rhombohedral MgSnF₆ [R3̄, #148]
functional: r²SCAN
calculated minimum vertical band gap: 6.318 eV

K2HN3C3O3 [Cmcm], As substituting for C (site 2 of 2), 1 in 6
functional: r²SCAN
net magnetic moment of the simulation cell (spin only): 1 Bohr magnetons
largest local magnetic moment (spin contribution): 0.199 Bohr magnetons

CsRb2Ag3Bi2 [R-3m], neutral H interstitial, 32-atom cell
functional: GGA-PBEsol
calculated largest spacing between adjacent energy levels near the Fermi level: 0.434 eV
calculated energy gap between occupied and unoccupied states: 0.000 eV

HfAu5Zn4 [P4/mmm]
functional: GGA-PBEsol
enthalpy of formation: -0.30 eV per atom

monoclinic ZrTiMo₂C₄ [C2/m, #12], (010) surface plane, 6.2 Å thick film
functional: DFT-LDA
work function Φ: 4.13 eV

monoclinic MgZn₅S₃Se₃ [Cm, #8], S-site P (next to 2 Mg and 2 Zn), 11.1% P substitution
functional: TASK
net magnetic moment of the simulation cell (spin only): 1 Bohr magnetons
largest local magnetic moment (spin contribution): 0.267 Bohr magnetons

monoclinic TiSiNbGe₃ [C2, #5]
functional: r2SCAN+SOC
N(E) within ~0.2 eV of EF: 0.309 states/eV per atom

SrPtO3 [Cmcm]
functional: HSE
calculated largest spacing between adjacent energy levels near the Fermi level: 2.804 eV
calculated energy gap between occupied and unoccupied states: 2.804 eV